GGA-PBEsol run on pseudomorphic Co film on Mo(110) (remark: the same calculation in r2SCAN+rVV10 missed its lab check on wetting; a layer relaxed to another structure in this method) finished: energy cost per atom of placing the first monolayer in the second layer, with the substrate's top layer above it = 0.35 eV
GGA-PBEsol run on pseudomorphic Zn film on Fe(100) (remark: the same calculation in r2SCAN+rVV10 missed its lab check on wetting; the program warned about an electronic state) finished: energy cost per atom of placing the first monolayer in the second layer, with the substrate's top layer above it = 1.15 eV
RPBE run on pseudomorphic Zr film on W(100) (remark: the same calculation in r2SCAN+rVV10 missed its lab check on wetting; the program warned about an electronic state) finished: energy cost per atom of placing the first monolayer in the second layer, with the substrate's top layer above it = 2.15 eV
RPBE run on pseudomorphic Rh film on Fe(110) (remark: the same calculation in r2SCAN+rVV10 missed its lab check on wetting; a layer relaxed to another structure in this method) finished: energy cost per atom of placing the first monolayer in the second layer, with the substrate's top layer above it = 0.32 eV
RPBE run on pseudomorphic Mo film on Pd(110) (remark: the same calculation in r2SCAN+rVV10 missed its lab check on wetting; the slab's magnetism may be an artefact) finished: energy cost per atom of placing the first monolayer in the second layer, with the substrate's top layer above it = -0.99 eV
GGA-PBEsol run on pseudomorphic V film on Ru(0001) (remark: the same calculation in r2SCAN+rVV10 missed its lab check on wetting; a layer relaxed to another structure in this method) finished: energy cost per atom of placing the first monolayer in the second layer, with the substrate's top layer above it = -0.50 eV